rev-vdW-DF2 predicts that the band of the O-H stretch of weakly hydrogen-bonded OH bonded to Si (one mode per cell) at the reacting site before the step O-Ru(C5H5)(CO)2* + H2O → O-Ru(OH)(CO)2* + CpH (earlier: RuCpEt(CO)2 binds at O-H and loses Et as C2H6) on α-cristobalite SiO2(101) with 4.9 single silanols per nm² (1.6 nm² cell) (remark: not checked against measurements) has a per-cell infrared absorption intensity for light polarized normal to the surface of 54 km/mol.